rhombohedral Fe2Co2Sn (space group No. 166) was studied in DFT-LDA, where its net magnetization equals 1.5 μB/atom.
Within GGA-PBEsol, Sr2MnO3 (space group C2/c) (+2% biaxial strain in the (001) plane) (remark: not the ground state) is found to have a net magnetization of 0.8 μB/atom.
Within rVV10, Mn2Fe3Al4 (space group P-3m1) (at 12 GPa) is found to have a net magnetization of 0.7 μB/atom.
tetragonal NbMoPt6 (space group No. 123) was studied in GGA-PBEsol, where its net magnetization equals 0.3 μB/atom.
MoAu5 (space group P-62m) (+2% biaxial strain in the (0001) plane) was studied in r²SCAN, where its net magnetization equals 0.2 μB/atom.
Within rev-vdW-DF2, NbV3Se6Te2 (space group P3m1) is found to have a net magnetization of 0.2 μB/atom.
orthorhombic CoNi3Al2 (space group No. 47) (120° spin spiral) was studied in DFT-LDA, where its net magnetization equals 0.0 μB/atom.
rhombohedral Ni2ZrSnO6 (space group No. 146) (moments aligned ferromagnetically) was studied in optB88-vdW, where its net magnetization equals 0.4 μB/atom.
trigonal Cs2NaMnH6 (space group No. 164) ((0001) biaxial strain, ε∥ = +3%, ε⊥ = 0) was studied in v2-sregTM, where its net magnetization equals 0.2 μB/atom.
Within TM, orthorhombic CoFeBi2O8 (space group No. 65) (1.5 GPa) is found to have a net magnetization of 0.4 μB/atom.
La2FeIr4Si3 (space group P-4m2) was studied in HSE (remark: not the ground state), where its net magnetization equals 0.3 μB/atom.
tetragonal ScPt2Co (space group No. 123) was studied in GGA-PBEsol, where its net magnetization equals 0.4 μB/atom.
HfReSe3Te (space group P3m1) was studied in rVV10, where its net magnetization equals 0.2 μB/atom.
trigonal RuAl3Co2 (space group No. 156) was studied in mTASK, where its net magnetization equals 0.8 μB/atom.
tetragonal Ta2MnCuPt12 (space group No. 139) (biaxially strained by +1% in the (001) plane) was studied in r²SCAN, where its net magnetization equals 0.3 μB/atom.
Within MS0, tetragonal Pd3NiCu2 (space group No. 123) is found to have a net magnetization of 0.3 μB/atom.
Within vdW-DF-cx, orthorhombic MnZn3Te2Se2 (space group No. 35) (fixed MnNi3Te2Se2 cell) is found to have a net magnetization of 0.6 μB/atom.
MnCo2Ni5 (space group Cmmm) was studied in WC, where its net magnetization equals 1.1 μB/atom.
Within mBEEF, trigonal Mn6CAs2 (space group No. 162) (10 GPa) (remark: doubtful: the cell isn't fully relaxed) is found to have a net magnetization of 1.4 μB/atom.
Within LDA (VWN), tetragonal CoRuAl (space group No. 107) is found to have a net magnetization of 0.6 μB/atom.
Within HSE, FeIrPdGa (space group F-43m) (remark: doubtful) is found to have a net magnetization of 1.0 μB/atom.
Within r²SCAN, orthorhombic Cu2CoI4 (space group No. 42) ((001) biaxial strain, ε∥ = +2.25%, ε⊥ = 0) is found to have a net magnetization of 0.0 μB/atom.
Within r²SCAN, TiMoTaO6 (space group P-31c) (+1.5% uniaxial strain along [11-20]) is found to have a net magnetization of 0.3 μB/atom.
Ti (space group Pm-3n) was studied in AM05, where its net magnetization equals 0.4 μB/atom.